First-principles data

Within r2SCAN, MgFe3Se4 (P-4m2) (spins alternating (110) planes) (remark: doubtful: it includes the strain energy of another functional's geometry) is found to have an energy relative to the ferromagnetic start of -537.5 meV per Fe atom.
Within PBE, RbZrFeAs$_{2}$ (I-4m2, No. 119) (AFM, alternating (110) planes) (remark: doubtful: it includes the strain energy of another functional's geometry) is found to have an energy relative to the ferromagnetic start of 157.2 meV per Fe atom.
Within r2SCAN, Fe$_{3}$Sn (P6$_{3}$/mmc, No. 194) (without spin polarization) (remark: doubtful: it includes the strain energy of another functional's geometry) is found to have an energy relative to the ferromagnetic start of 1031 meV per Fe atom.
Within PBEsol, Fe2TeO6 (P42/mnm) (no spin) (remark: doubtful) is found to have an energy relative to the ferromagnetic start of 150.7 meV per Fe atom.
Within WC, Zr$_{4}$Fe$_{6}$AlSb (P-3m1, No. 164) (without spin polarization) (remark: doubtful: it includes the strain energy of another functional's geometry) is found to have an energy relative to the ferromagnetic start of 193.9 meV per Fe atom.
Fe$_{2}$PtPd (Pmm2, No. 25) (without spin polarization) was studied in r2SCAN (remark: doubtful: it includes the strain energy of another functional's geometry), where its energy relative to the ferromagnetic start equals 1417 meV per Fe atom.
LaFeO3 (R-3c) (no spin) was studied in PBE (remark: doubtful: it includes the strain energy of another functional's geometry), where its energy relative to the ferromagnetic start equals 622.0 meV per Fe atom.
FePd$_{2}$Pt (Fmmm, No. 69) (without spin polarization) was studied in BLYP (remark: doubtful: it includes the strain energy of another functional's geometry), where its energy relative to the ferromagnetic start equals 1328 meV per Fe atom.